First-principles data

PBEsol+DMFT run on rhombohedral Pd2Co3Ni2 (R3m) finished: largest lasting moment of a d shell in the paramagnet = 1.565 μB, largest instantaneous moment of a d shell = 1.877 μB, mass enhancement of the quasiparticles = 4.346
PBEsol+DMFT run on tetragonal CrAl4 (I4/m) finished: largest lasting moment of a d shell in the paramagnet = 0.725 μB, largest instantaneous moment of a d shell = 2.082 μB, mass enhancement of the quasiparticles = 1.658
PBEsol+DMFT run on tetragonal VCoGe2 (P4/nmm), under biaxial strain of -1% in the (001) plane finished: largest lasting moment of a d shell in the paramagnet = 0.400 μB, largest instantaneous moment of a d shell = 1.930 μB, mass enhancement of the quasiparticles = 1.415
PBEsol+DMFT run on MgCd2Cu2O5 (Cm) (remark: not the ground state) finished: largest lasting moment of a d shell in the paramagnet = 0.886 μB, largest instantaneous moment of a d shell = 0.953 μB
PBEsol+DMFT run on hexagonal ReFeGe (P6_3/mmc), using the MnFeGe cell parameters finished: largest lasting moment of a d shell in the paramagnet = 0.894 μB, largest instantaneous moment of a d shell = 1.938 μB, mass enhancement of the quasiparticles = 1.681
PBEsol+DMFT run on tetragonal Sr2TiRuO6 (I4/mmm) finished: largest lasting moment of a d shell in the paramagnet = 1.526 μB, largest instantaneous moment of a d shell = 1.978 μB
PBEsol+DMFT run on BaRuPF (P4/nmm), +2% uniaxial strain along [100] finished: largest lasting moment of a d shell in the paramagnet = 0.066 μB, largest instantaneous moment of a d shell = 1.424 μB, mass enhancement of the quasiparticles = 1.098
PBEsol+DMFT run on orthorhombic Ir3Co4 (Imm2) (remark: not the ground state) finished: largest lasting moment of a d shell in the paramagnet = 0.818 μB, largest instantaneous moment of a d shell = 1.640 μB, mass enhancement of the quasiparticles = 1.919
PBEsol+DMFT run on A15 Mo3Sn (Pm-3n) finished: largest lasting moment of a d shell in the paramagnet = 0.064 μB, largest instantaneous moment of a d shell = 1.768 μB, mass enhancement of the quasiparticles = 1.123
PBEsol+DMFT run on orthorhombic SrNbNO2 (Ima2) finished: largest lasting moment of a d shell in the paramagnet = 0.030 μB, largest instantaneous moment of a d shell = 1.468 μB
PBEsol+DMFT run on Ta7Mo (P4/mmm), -1% biaxial strain in the (001) plane finished: largest lasting moment of a d shell in the paramagnet = 0.115 μB, largest instantaneous moment of a d shell = 1.739 μB, mass enhancement of the quasiparticles = 1.012
PBEsol+DMFT run on hexagonal titanium ditelluride (P6_3mc), using the ZrTe2 cell parameters finished: largest lasting moment of a d shell in the paramagnet = 0.121 μB, largest instantaneous moment of a d shell = 1.502 μB, mass enhancement of the quasiparticles = 1.172
PBEsol+DMFT run on tetragonal Ir3Co4Rh (P4mm) finished: largest lasting moment of a d shell in the paramagnet = 1.066 μB, largest instantaneous moment of a d shell = 1.698 μB, mass enhancement of the quasiparticles = 2.102
PBEsol+DMFT run on ZrNiGe (Pnma), -1% uniaxial strain along [010] finished: largest lasting moment of a d shell in the paramagnet = 0.039 μB, largest instantaneous moment of a d shell = 1.014 μB, mass enhancement of the quasiparticles = 1.168
PBEsol+DMFT run on RuFe3Ga4 (P4/mmm) finished: largest lasting moment of a d shell in the paramagnet = 0.855 μB, largest instantaneous moment of a d shell = 1.880 μB, mass enhancement of the quasiparticles = 1.877
PBEsol+DMFT run on Pd2Sn3 (P63/mmc) finished: largest lasting moment of a d shell in the paramagnet = 0.000 μB, largest instantaneous moment of a d shell = 0.708 μB, mass enhancement of the quasiparticles = 1.008